DFT results

O vacancy complexed with NH near the a-Al2O3/β-Ga2O3(-201) heterointerface, 1.1 Å into the β-Ga2O3 from interface 1; DFT-r2SCAN (remark: one site in one model; this method missed its lab check); N–H separation at charge state 0: 1.022 angstrom; harmonic ν(N-H) at charge state 0: 3305 cm⁻¹; anharmonic N-H stretch LVM frequency, charge state 0: 3089 cm⁻¹; harmonic N–deuterium stretch wavenumber, q = 0: 2415 cm⁻¹; ν_anh(N-D), charge 0: 2300 cm⁻¹
a-In–Ga–Zn–O with cation ratio In:Ga:Zn = 1:4:1, Ga atom (with a share of the trapped electrons; neighbours O at 1.86, 1.87 and 2.00 Å; nearest metal Ga at 2.47 Å; 1.52 Å from the defect) at an O vacancy (charge 0; the missing O was bonded to 3 Ga; nearest metals Ga at 1.5 Å, Ga at 1.7 Å, Ga at 2.5 Å, Ga at 3.3 Å and Ga at 3.5 Å); DFT-r2SCAN (remark: such values missed their lab check; a learned potential made the glass); quadrupole interaction constant C_Q of the ⁷¹Ga nucleus: 23.4 MHz; EFG asymmetry parameter η: 0.56
bare monoclinic ZrO2(-111), N atom (bonded to H, C and Si, and to Zr of the surface; donating an H bond to O) of intact adsorbed SiH2(NHtBu)2, coverage 0.75 per nm²; r2SCAN ΔSCF on r2SCAN+rVV10 geometries (remark: its lab check passed, but had no case like this); BE(N 1s) relative to E_vac of the surface prior to adsorption (single-line experimental calibration): 403.14 eV
hydroxylated anatase TiO2(001), with 4.7 terminal OH per nm², surface Ti atom (bonded to 6 O; 1.5 Å below the adsorbate-free surface's top heavy atom) beside intact adsorbed MoO2Cl2, coverage 0.78 per nm²; r2SCAN+rVV10 (remark: the real surface's full reconstruction is left out); min. Ti-O bond distance: 1.81 angstrom; maximum bond distance r_max(Ti–O): 2.12 angstrom